{"compound": "gaseous Ru(hfac)3", "system": "hfac: hexafluoroacetylacetonato", "method": "PBE0-D3(BJ)", "shortest centre–ligand Ru–O bond length [Å]": 1.987, "upper end of the range of central Ru to ligand O distances [Å]": 2.009, "intrinsic atomic orbital charge on the central Ru [e]": 1.29, "QTAIM charge on the central Ru [e]": 1.74}
{"compound": "gaseous Ru(acac)2(CO)2", "system": "acac: acetylacetonato", "method": "PBE0-D3(BJ)", "shortest centre–ligand Ru–O bond length [Å]": 2.045, "upper end of the range of central Ru to ligand O distances [Å]": 2.058, "Ru-C bond distance, center to ligand [Å]": 1.863, "intrinsic atomic orbital charge on the central Ru [e]": 0.92, "QTAIM charge on the central Ru [e]": 1.40}